Within ωB97M-V//ωB97X-D3(BJ), the gas-phase ligand exchange Ru(C2H5)Cp(CO)2 + Al(CH3)3 → Ru(CH3)Cp(CO)2 + Al(C2H5)(CH3)2 (remark: not checked against measurements; a lower saddle may exist) is found to have a TS enthalpy at 298 K relative to separated reactants (singlet pathway, step 1 of 2) of 115.4 kJ/mol.

the Cu(acac)2 + AlH3 → CuH(acac) + AlH2(acac) ligand-transfer reaction in the gas phase (acac: acetylacetonate) was studied in r²SCAN-D4//ωB97X-D3(BJ) (remark: not checked against measurements; a far lower saddle may exist), where its transition-state enthalpy at 298 K (relative to the separated reactants, doublet path, step 2 of 2) equals -123.0 kJ/mol.